{"compound": "hexagonal InGaO₃", "system": "wavelength: 280", "method": "HSE06 with independent particles", "electronic dielectric constant ε∞ (HSE06, IPA)": 3.60, "Abbe number νd calculated with HSE06 bands": 33.2}
{"compound": "orthorhombic scandium(III) selenide", "space_group": "Fddd", "system": "wavelength: 589", "method": "HSE06 with independent particles", "electronic dielectric constant ε∞ (HSE06, IPA)": 7.40}